Task: estimate the PBE result for monoclinic ordered Sn0.5Si0.5O2 in C2 ((100)-plane biaxial strain: -3%).
Answer: strain energy per atom 6.177 meV/atom and mean biaxial stress (tension positive) -1.488 GPa

Task: estimate the PBEsol result for rhombohedral AuCrO2 in R-3m (pressure: 10 GPa).
Answer: volume per atom 11 A^3/atom

Q: What does PBEsol give for cubic SnAuMgLi in F-43m (remark: doubtful)?
A: The mean carrier speed at the Fermi energy is 7.901 10⁵ m/s.

Task: estimate the PBE result for orthorhombic GaFe5La in Pnma.
Answer: maximum local spin moment 2.360 μB

Task: estimate the PBEsol result for trigonal Ga2AlSbAs2 in P3m1 ((10-10)-plane biaxial strain: +3%).
Answer: strain energy per atom 16.19 meV/atom and mean biaxial stress (tension positive) 3.475 GPa

Q: What does HSE06 give for SC16 aluminum arsenide?
A: The calculated E_gap is 1.0 eV.
Measurements on AlAs (zincblende, F-43m) find a band gap of 2.13 eV (300 K).

Q: What does PET-OMat-S (machine-learned potential) give for trigonal VHf2O6 in P-3m1?
A: The min. optical phonon freq. at Γ (imag. as negative) is 87.97 cm⁻¹.

Q: What does PBEsol give for ScBN2 in Cm (+2.4% biaxial strain in the (100) plane, other dimensions held)?
A: The calculated E_gap is 0.6 eV.

Task: estimate the SevenNet-0 (machine-learned potential) result for orthorhombic NbTa2VO8 in Cmm2 ((001)-plane biaxial strain: +1%).
Answer: strain energy per atom 1.898 meV/atom and mean biaxial stress (tension positive) 2.506 GPa

Q: What does WC give for orthorhombic BaSO4 (barium sulfate) in Cmcm (remark: doubtful: it includes the strain energy of another functional's geometry)?
A: The formation energy per atom is -2.3 eV atom⁻¹.
Measurements on BaSO4 (Pnma) find a formation enthalpy of -1465 kJ/mol (298.15 K).

Q: What does PBE+D3(BJ) give for trigonal ordered GaSe0.875S0.125 in P3m1 ((0001)-plane biaxial strain: -3.6%)?
A: The perpendicular strain ε⊥ along the (0001) normal is 2.143 %.

Q: What does GFN1-xTB (tight binding) give for trigonal TiS2 (titanium disulfide) in P-3m1 ((0001)-plane biaxial strain: +1.2%) (remark: doubtful: it relaxed to a cell whose proportions differ from the given one's by over 8%)?
A: The DOS within ~0.2 eV of EF is 0.404 states/eV per atom, the mean carrier speed at the Fermi energy is 0.990 10⁵ m/s, the strain energy per atom is 2.148 meV/atom and the mean biaxial stress (tension positive) is 1.429 GPa.